Calculated properties

| Compound | Case | Method | Remark | Result |
|---|---|---|---|---|
| gaseous BMe(NH3) | name: ammine(methyl)boron | binary-encounter-Bethe (BEB) theory on G0W0 levels//ωB97X-D3(BJ) | not checked against measurements | electron-impact ionization rate coefficient (Maxwellian electrons, kT = 2 eV) 1.8e-15 m³/s; electron-impact ionization rate coefficient (Maxwellian electrons, kT = 3 eV) 7.4e-15 m³/s; electron-impact ionization rate coefficient (Maxwellian electrons, kT = 5 eV) 2.7e-14 m³/s; electron-impact ionization rate coefficient (Maxwellian electrons, kT = 10 eV) 9.4e-14 m³/s |
| amorphous indium-gallium oxide (2:1 In:Ga) | In atom (with a share of the trapped electrons; neighbours O at 2.09, 2.13, 2.24 and 2.31 Å; nearest metal Ga at 2.95 Å; 2.21 Å from the defect) at an O vacancy holding one H (charge -1; as H on metal; the missing O was bonded to 4 In; nearest metals In at 2.1 Å, In at 2.2 Å, In at 2.3 Å, In at 2.4 Å and Ga at 2.7 Å) | HSE06 on r2SCAN geometries | such values missed their lab check, which had only other elements; a learned potential made the glass; it may ionize in a larger cell; metals trap two of the electrons, and in HSE06 such forms are almost never as stable as charge +1 | quadrupole coupling C_Q of ¹¹⁵In 103 MHz; field-gradient asymmetry η 0.79 |
| gaseous As(NH2)(NHtBu)2 | name: aminobis(tert-butylamino)arsine | binary-encounter-Bethe (BEB) theory on G0W0 levels//ωB97X-D3(BJ) | this method missed its lab check | peak total electron-impact ionization cross section 35.9 Å² |
| additional tin atom in the amorphous ZrO₂ matrix | q = +1, EF = Eg/2 above the VBM, average of the lowest-energy sites of all cells | r2SCAN+rVV10 on r2SCAN geometries | not checked against measurements; a learned potential made the glass; charge or spin leaves the guest in some cells | solution energy (against bulk Sn) 1.13 eV; solution energy (against a free Sn atom) -2.26 eV |
| otherwise hydrogen-covered silicon (110) face | band of the symmetric C-H stretch of CH3 bonded to Si (one mode per cell) at the reacting site after the step SiH3CH3(g) → SiH3* + CH3* (at two bonded surface atoms (bare Si and bare Si)), slab model with a cell area of 1.3 nm² | r2SCAN+rVV10 | the product may have lower forms | harmonic wavenumber 3016 cm-1; anharmonic wavenumber (Morse estimate) 2887 cm-1; harmonic wavenumber with D in place of H 2164 cm-1 |
| indium phosphide | pair made of a Be substitutional on In and a P vacancy, q = 0, point group Cs | r2SCAN | - | mean distance from Be to 3 P neighbours (for the defect's Be, 64-site cell, one k-point) 2.171 Å; net spin moment 0 μB |
| gaseous CoCp(N2) | name: (cyclopentadienyl)(dinitrogen)cobalt | binary-encounter-Bethe (BEB) theory on Hartree-Fock orbitals with an ωB97M-V threshold | not checked against measurements | total electron-impact ionization cross section at 8 eV 0.129 Å²; total electron-impact ionization cross section at 10 eV 0.906 Å² |
| gas-phase dissociative electron attachment e⁻ + ScCp2H → ScCpH + Cp⁻ | - | B2GP-PLYP-D3(BJ)//ωB97X-D3(BJ) | not checked against measurements | thermochemical threshold energy at 0 K 2.85 eV |